- NaIn2I3 [Immm], -3% equibiaxial strain in (010): SCAN+rVV10 volume per atom 36.5 A^3/atom
- Ti2N2O [I4/mmm]: TASK calculated minimum direct energy gap 1.621 eV
- Sc2ZrN3 [I4/mmm]: DFT-PBEsol electronic DOS in a window of about ±0.2 eV centered on the Fermi energy 0.176 states/eV per atom
- Mg4CdZnSe6 [P2/m]: DFT-PBEsol hole effective mass (harmonic mean over directions) 0.758 m_0, G_H 39.10 GPa, aggregate Young's modulus Y (VRH) 98.45 GPa, ν_VRH 0.259, polycrystalline longitudinal elastic wave velocity v_l 4.854 km s⁻¹